Simulation summary

* AlN(10-10) with one NH2 adsorbed at each top-layer Al site and one H at each top-layer N site, C atom (in CH5AlN; bonded to 3 H and Al) of the adsorbed product of the step N-AlMe2* + NH3 → N-AlMe(NH2)* + CH4 (earlier: AlMe3 monomer binds at N-H and loses Me as CH4), adsorption density 1.08 nm⁻²: r2SCAN+rVV10 (remark: the product may have lower forms) length of the shortest carbon–hydrogen bond 1.09 angstrom, longest C–H bond 1.10 angstrom, r(C-Al) 1.99 angstrom, z coordinate relative to the highest non-hydrogen atom of the slab without adsorbate 1.4 angstrom
* adsorbate-free Ru(0001), C atom (in C2H6ClSi; bonded to 3 H and Si, and to Ru of the surface) of reacted SiMe2Cl2 (split into C2H6ClSi (on Ru) and Cl (on Ru)), adsorption density 0.99 nm⁻²: r2SCAN+rVV10 (remark: other products may be lower) length of the shortest carbon–hydrogen bond 1.09 angstrom, longest C–H bond 1.12 angstrom, r(C-Si) 1.90 angstrom, r(C_ads–Ru_surf) 2.60 angstrom, z coordinate relative to the highest non-hydrogen atom of the slab without adsorbate 2.6 angstrom
* hydroxylated m-HfO2(-111) with terminal and bridging OH coverages of 2.3 and 2.3 nm⁻², C atom (bonded to 2 H, N and C) of intact adsorbed BuNH2, adsorption density 0.76 nm⁻²: r2SCAN+rVV10 length of the shortest carbon–hydrogen bond 1.09 angstrom, longest C–H bond 1.10 angstrom, r(C-N) 1.48 angstrom, bond length d(C-C) 1.52 angstrom, z coordinate relative to the highest non-hydrogen atom of the slab without adsorbate 1.5 angstrom
* dimerized Si(100) (2×1) with a monolayer of H, one on each dimer atom, C atom (in CH3O; bonded to 3 H and O) of reacted HCHO (turned into CH3O (with H from the slab, on Si)), adsorption density 0.85 nm⁻²: r2SCAN+rVV10 (remark: other products may be lower) length of the shortest carbon–hydrogen bond 1.09 angstrom, longest C–H bond 1.10 angstrom, r(C-O) 1.42 angstrom, z coordinate relative to the highest non-hydrogen atom of the slab without adsorbate 1.9 angstrom
* gaseous tris(dimethylamino)arsine (As(NMe2)3), C atom (bonded to 3 H and N; one of 6 alike), isolated molecule: r2SCAN+rVV10 length of the shortest carbon–hydrogen bond 1.09 angstrom, longest C–H bond 1.10 angstrom, r(C-N) 1.45 angstrom
* clean (110) surface of NiAl, C atom (bonded to 3 H and Al; one of 2 alike) of intact adsorbed AlMe3, adsorption density 1.08 nm⁻²: r2SCAN+rVV10 length of the shortest carbon–hydrogen bond 1.09 angstrom, longest C–H bond 1.10 angstrom, r(C-Al) 1.98 angstrom, z coordinate relative to the highest non-hydrogen atom of the slab without adsorbate 3.2 angstrom
* bare Rh(111), C atom (bonded to 3 H and C; one of 2 alike) of intact adsorbed Ru(EtCp)2, coverage 1.01 per nm²: r2SCAN+rVV10 (remark: partly dissociated, with a bond stretched by over 18%) length of the shortest carbon–hydrogen bond 1.09 angstrom, longest C–H bond 1.10 angstrom, bond length d(C-C) 1.52 angstrom, z coordinate relative to the highest non-hydrogen atom of the slab without adsorbate 3.3 angstrom
* β-Si3N4(0001) with 6.0 NH2 and 6.0 NH per nm², C atom (in C2H5Zn; bonded to 3 H and C) of the adsorbed product of the step N-H* + ZnEt2 → N-ZnEt* + C2H6, coverage 0.67 per nm²: r2SCAN+rVV10 (remark: the product may have lower forms) length of the shortest carbon–hydrogen bond 1.09 angstrom, longest C–H bond 1.10 angstrom, bond length d(C-C) 1.53 angstrom, z coordinate relative to the highest non-hydrogen atom of the slab without adsorbate 2.4 angstrom